| Crystal | Space group | System | Method | Remark | Result |
|---|---|---|---|---|---|
| α-cristobalite SiO2(101) with 4.9 Si-CH3 per 100 Å² | - | etch step (*O)3Si(CH3) + HF(g) → (*O)2SiF(CH3) + *OH (HF breaking the Si-O back bond), 1.63 nm² surface cell | r2SCAN+rVV10 | - | final-state length of the newly formed Si–F bond 1.62 Å; final-state length of the newly formed O–H bond 0.96 Å |
| amorphous indium gallium zinc oxide with an atomic ratio of In:Ga:Zn = 4:1:1 | - | O atom (bonded to 2 In and 2 Ga; 2.93 Å from the defect) at an O vacancy with one H 2.6 Å away (charge -1; as H on metal; the missing O was bonded to 3 In and 1 Zn; the metals nearest to the vacant site are Ga at 1.7 Å, In at 1.7 Å, In at 2.5 Å, In at 2.9 Å and Zn at 3.2 Å) | LAK on r2SCAN geometries | such values missed their lab check; a learned potential made the glass; metals trap two of the electrons, and in HSE06 such forms are almost never as stable as charge +1 | ¹⁷O C_Q 3.36 MHz |
| the reaction CO2* → CO* + O* on Ir(211) precovered with 7.3 CO per nm² | - | 1.09 nm² cell | optB88-vdW//rev-vdW-DF2 | the same calculation in rev-vdW-DF2 missed its lab check on clean surfaces' barriers; the layer rearranges into a higher form than its reference, and a lower one may exist; the layer has a lower arrangement that the search missed; the barrier may be too high, as the path starts above the reactants' lowest state; counts from the reactant's rearranged layer | activation barrier for the back reaction starting from separately adsorbed products 1.64 eV |
| amorphous indium gallium zinc oxide with an atomic ratio of In:Ga:Zn = 5:1:6 | - | O atom (bonded to 1 In, 1 Ga and 2 Zn; 3.44 Å from the defect) at interstitial H (charge +1; as a hydroxyl; nearest metals In at 2.6 Å, Zn at 2.7 Å, In at 2.8 Å, In at 2.8 Å and Ga at 2.9 Å) | r2SCAN | not checked against measurements; a learned potential made the glass; without the cell's charged background, about 0.2 eV higher per unit of positive charge; with the core hole its sign may differ | O 1s binding energy shift without final-state effects, relative to the O average in the defect-free film 0.53 eV; O 1s BE shift (initial state only, same atom, defective minus pristine) 0.38 eV |
| Mn_3 cluster on 1L-MoTe2 | - | most stable configuration found, no reaction with the surface | PBEsol | the same calculation in r2SCAN+rVV10 missed its lab check; an atom lies within the surface; rests on an intact structure that is metastable against reacting with the surface | Eb/n relative to isolated gas-phase atoms (positive = bound) 2.33 eV |
| Sb2Te3 | - | recoiling Te atom, tetradymite structure, bonded to 3 Sb, 140-atom cell at 0 K, at r2SCAN+rVV10's lattice, kicked about 3° off [0001], 53° from pointing at a bonded neighbour, on a line that passes 2.3 Å from the Te atom 3.8 Å ahead, one trajectory after a recoil of 11.9 eV | RPBE on r2SCAN geometries | not checked against measurements | trajectory's peak potential energy above that of the defect-free crystal 8.09 eV |
| gold | Fm-3m, #225 | C_i, energetically preferred site, C with 4 neighboring Au | r2SCAN | - | energy quantum of the softest of the three localised carbon vibrations with the host held fixed 67 meV; C vibrational energy ħω (middle of three modes, frozen host lattice) 67 meV; energy of the highest of the three local vibrational modes of C in a frozen host lattice 67 meV |
| indium gallium oxide (amorphous, 3 In per 1 Ga) | - | O atom (bonded to 4 In; to 3 In and 1 Ga without the defect; 2.48 Å from the defect) at an O vacancy holding one H (charge +1; as H on metal; the missing O was bonded to 4 In; nearest metals In at 2.2 Å, In at 2.3 Å, In at 2.3 Å, In at 2.4 Å and In at 3.6 Å) | HSE06 on r2SCAN geometries | such values missed their lab check; a learned potential made the glass | ¹⁷O C_Q 2.89 MHz |
| gas-phase conversion of NbHCl4 to NbH2Cl3 via protonolysis by H2 with release of HCl | - | - | PBE0-D3(BJ)//ωB97X-D3(BJ) | the same calculation in ωB97M-V missed its lab check on transition metals' reaction enthalpies | 298 K reaction enthalpy 119.8 kJ mol⁻¹ |
| F on O's site in amorphous In-Ga-Zn oxide (In:Ga:Zn = 1:4:1) | - | - | HSE06 | a learned potential made the glass; not checked against measurements; a lower hop is often missed; one hop doesn't show how mobile it is | σ(Ea) over sites, lowest single hop of F, q = +1 0.61 eV |
| zinc blende indium phosphide | F-43m, #216 | O_P–O_P center, charge 0, C2v symmetry, local vibrational mode: the 5th highest of 5, shared by the defect's O and O, in a phonon gap | r2SCAN | its lab check passed, but had no case like this | change in harmonic vibrational wavenumber when oxygen-18 replaces both oxygen-16 atoms of the defect -9.3 cm^-1 |
| aqueous [Ni(C5H7O2)2(H2O)2] complex | - | octahedral, triplet, ligand bound by 4 carbonyl O; ligand, in any protonation state: acetylacetonate | B3LYP-D4/C-PCM with 12 explicit outer waters | - | average Ni–O_carbonyl distance 2.047 Å; mean Ni–O(aqua) distance 2.129 Å; number of hydrogen bonds donated to outer-sphere water molecules 4; number of hydrogen bonds accepted from outer-sphere water molecules 7 |
| amorphous phase of InGaZnO4 (3 K/ps quench) | - | In atom (neighbours O at 2.12, 2.14, 2.15, 2.16, 2.25 and 2.29 Å; nearest metal Ga at 3.17 Å; 4.9 Å from the defect) at an O vacancy holding one H (charge 0; as H on metal; the missing O was bonded to 2 In and 1 Zn; nearest metals In at 1.9 Å, In at 2.1 Å, Zn at 2.1 Å, Ga at 3.3 Å and Zn at 3.4 Å) | r2SCAN | not checked against measurements; a learned potential made the glass; it may ionize in a larger cell; this method's Ga and In couplings were 30 to 70% too small in two measured radicals; the isotropic part lacks core polarization; this form is never the stable one in HSE06 | A_iso(¹¹⁵In) 253 MHz; principal value of A(¹¹⁵In) with the smallest magnitude 248 MHz; ¹¹⁵In HFCC (intermediate-magnitude principal component) 248 MHz; largest-magnitude principal value of the ¹¹⁵In hyperfine tensor 262 MHz |
| 4H-SiC | P63mc | As on Si's site next to Mg on Si's site, 4H polytype, charge +1, spin 1, on the hexagonal site of Si and the quasi-cubic site of Si, about Cs symmetry, nucleus: C with 4 Si at 1.88 to 1.89 Å, 2.88 Å from the atom with the most spin, mean of 2 alike | r2SCAN on HSE06 geometries | in a test radical the isotropic part was over 25% off the all-electron value | A_iso(¹³C) 8.83 MHz; dipolar ¹³C hyperfine coupling constant T (A∥ = a_iso + 2T) 3.47 MHz |
| fluorinated (-111) surface of monoclinic ZrO2 with 18.0 F atoms per nm² | - | reaction Zr(tfac)3* + F* + Htfac(g) → Zr(tfac)4* + HF(g) (tfac = trifluoroacetylacetonate) at a top Zr atom (originally bonded to 6 F; already out on the surface, 6.4 Å from its lattice site), rebuilt surface structure, A_cell = 1.33 nm² | rev-vdW-DF2//r2SCAN+rVV10 | not checked against measurements; a state may be metastable; crowded by its periodic images; includes a rearrangement of the surface; the surface has many rebuilt forms, and lower ones may exist; the surface is metastable, as it has a lower form | ligand-uptake reaction energy 0.41 eV |
| clean Ta(110) | - | ordered monolayer of the phosphonic acid C6H2F5O3P (R-PO(OH)2 → RPO3H* + ½ H2, R = pentafluorophenyl), 4.35 molecules per square nanometre, with 2 in the computational cell | r2SCAN+rVV10 on rev-vdW-DF2 geometries | this kind of calculation missed its lab check; such changes were mostly too negative | overlayer-induced change in work function ΔW -1.45 eV |
| Mo3Al | Pm-3n, #223 | vacancy-mediated migration of Ti, replacing molybdenum, with a molybdenum-site vacancy as its partner | optB86b-vdW on r2SCAN geometries | not checked against measurements | impurity–vacancy binding energy (positive if attractive) 0.09 eV |
| H-terminated Ge(110) (one H per top Ge) with 17.7 O per nm² adsorbed | - | removal of one surface atom as Ge(g), 1.36 nm² surface cell | HSE06//r2SCAN+rVV10 | not checked against measurements; a rebuilt layer, which a real surface needn't reach; an upper bound | lowest removal energy found among the sites, with any ligands supplied by the surface 8.31 eV |
| Si–C bond cleavage in the SiC or SiCO cluster model SiF3-CH2Si(OH)3 by HF in aqueous solution | - | 3 additional explicit H₂O, etchant at 1 mol L⁻¹, associative reaction path | ωB97M-V/SMD//B3LYP-D4 | this method missed its lab check; the change with temperature is unreliable | activation free energy at 80 °C (largest rise from the reactants or any earlier minimum) 144.9 kJ mol⁻¹; log10(k_Eyring/s⁻¹) per bond at 80 °C with 1 mol/L etchant -8.6 |
| zinc blende boron phosphide | - | Au_i | G0W0 from r2SCAN + r2SCAN relaxation energies | a lower state may be missing; not converged with the cell's size; spin-orbit coupling matters here, and is left out; less sure for a partly filled d or f shell; not checked against measurements | E(-/0) - E_VBM 1.84 eV |
| amorphous indium gallium zinc oxide with an atomic ratio of In:Ga:Zn = 1:3:2 | - | Ga atom (bonded to 5 O; 2.79 Å from the defect) at interstitial H (charge -1; as a hydroxyl; nearest metals Ga at 2.4 Å, Ga at 2.7 Å, Ga at 2.7 Å, In at 2.7 Å and In at 2.8 Å) | r2SCAN | not checked against measurements; a learned potential made the glass; metals trap two of the electrons, and in HSE06 such forms are almost never as stable as charge +1; without the cell's charged background, about 0.2 eV higher per unit of positive charge; with the core hole its sign may differ | Ga 1s binding energy shift without final-state effects, relative to the Ga average in the defect-free film 0.14 eV; Ga 1s BE shift (initial state only, same atom, defective minus pristine) 0.07 eV |
| CHCNH on Co/Si-terminated CoSi2(110) | - | - | rev-vdW-DF2 | - | shortest C-Si distance (adsorbate C, surface Si) 1.91 Å; shortest C-Co distance (adsorbate C, surface Co) 1.86 Å; shortest N-Si distance (adsorbate N, surface Si) 1.85 Å; internal C-H bond length of the adsorbate 1.10 Å; C–C bond distance in the adsorbate 1.37 Å; internal C-N bond length of the adsorbate 1.31 Å |
| ordered Mg0.25Zn0.75Se | P-43m, #215 | C_Mg, alloy with an ordered atomic arrangement | r2SCAN | - | d_min(C–Se), q = -1 1.76 Å; displacement of C from the lattice site in charge state -1 2.89 Å |
| 2H-aluminum nitride | - | Y_Al–N_i center, defect charge of +3 | r2SCAN | - | Bader charge on a single Al atom at 3.9 Å from the defect centre 2.40 e; Bader charge on a single N atom at 4.8 Å from the defect centre -2.43 e; Bader charge on a single Al atom at 5.3 Å from the defect centre 2.38 e |